r2SCAN+rVV10 run on CuRhP₂S₆ [P3̄1c] finished: mean atomic volume = 18.9 Å^3/atom
r2SCAN+U run on TlFe2CrO6 [R3] finished: computed electronic band gap = 1.34 eV
r2SCAN linear response, mean field run on NaFeO2 [Pna21], transition: Néel finished: Néel temperature in the mean-field approximation (linear response) = 1435 K
r2SCAN run on barite-type KClO₄ finished: density ρ = 2.57 g/cm³, ΔE vs. competing phases = 28 meV atom⁻¹, cohesion energy = 2.99 eV atom⁻¹ [measured: density = 2.52 g/cm³ (rhombic, 283 K)]
r2SCAN run on half-Heusler TaRhSn finished: mean atomic volume = 19.4 Å^3/atom
r2SCANh run on Li₄ZnO₃ [Cm] finished: mean atomic volume = 9.1 Å^3/atom
r2SCAN+D3 run on LiCl·6H₂O [P1̄] finished: ΔE_f = -1.16 eV atom⁻¹
r2SCAN run on CoWN₂ [P6₃mc], NSP calculation finished: computed electronic band gap = 0.00 eV
r2SCAN+U run on AgFeOF₂ [Pmma] finished: density ρ = 6.00 g/cm³, ΔE vs. competing phases = 52 meV atom⁻¹
HSE06 run on LiY₃As₂Se₂ [R3̄m] finished: total magnetic moment per atom = 0.00 μ_B/atom
PBE run on Ti5B4S3 [P-6m2] finished: ΔE vs. competing phases = 32 meV atom⁻¹, cohesion energy = 6.29 eV atom⁻¹, total density of states (TDOS) at E_F = 0.10 per eV per atom
PBE run on Mn₅Ge₃C [P6₃/mcm] finished: mean atomic volume = 12.2 Å^3/atom